First-principles data

Within r²SCAN+rVV10, a free-standing (10-10) film of 8 cation layers cut from α (corundum, R-3c) Al2O3 (indexed on a 4.8 × 4.8 × 13.0 Å cell, 2×1 cell, bare, doped with 2 Mg for Al and 1 O vacancy per 123 Å² cell, dopants in the middle layers) (remark: not checked against measurements) is found to have a mean CN_eff(Mg) of 5.25, a mean distance from Mg to its bonded neighbours of 2.053 angstrom, a mean net atomic charge of Mg from Bader analysis of 1.69 e, a shortest interatomic distance d(Mg–Mg) of 4.74 angstrom, a shortest Mg–vacancy distance d(Mg–V_O) of 1.88 angstrom and an avg. bond-vector change (far from dopants) of 0.07 angstrom.